DFT results

Within r2SCAN+rVV10, a wurtzite Al0.67Sc0.33N(0001) film sandwiched between Ti-terminated TiN(111) electrodes under short-circuit conditions (8 cation planes thick, ordered alloy with zigzag chains of the rarer cation, rock-salt TiN strained to fit the film, abrupt single-domain model, polarized from bottom to top, with one added H atom in the layer of cation plane 4 from the bottom, one per 55 Å², neutral cell, planes counted from the interface that the polarization points away from) (remark: not checked against measurements; the electrode is strained by up to 5.6%) is found to have a layer-resolved out-of-plane cation–anion polar shift (cation layer 1) of 0.58 Å, a layer-resolved out-of-plane cation–anion polar shift (cation layer 2) of 0.47 Å, a layer-resolved out-of-plane cation–anion polar shift (cation layer 3) of 0.46 Å, a layer-resolved out-of-plane cation–anion polar shift (cation layer 4) of 0.56 Å, a layer-resolved out-of-plane cation–anion polar shift (cation layer 5) of 0.58 Å and a layer-resolved out-of-plane cation–anion polar shift (cation layer 6) of 0.58 Å. Within r2SCAN+rVV10, the Pd(001)/wz-AlN(0001)/Pd(001) heterostructure under short-circuit conditions (thickness 8 cation planes, fcc-Pd strained in plane to the ferroelectric, atomically sharp interfaces, monodomain, plane index increasing along P) (remark: not checked against measurements) is found to have a layer-resolved out-of-plane cation–anion polar shift (cation layer 1) of 0.51 Å, a layer-resolved out-of-plane cation–anion polar shift (cation layer 2) of 0.58 Å, a layer-resolved out-of-plane cation–anion polar shift (cation layer 3) of 0.58 Å, a layer-resolved out-of-plane cation–anion polar shift (cation layer 4) of 0.58 Å, a layer-resolved out-of-plane cation–anion polar shift (cation layer 5) of 0.58 Å and a layer-resolved out-of-plane cation–anion polar shift (cation layer 6) of 0.58 Å.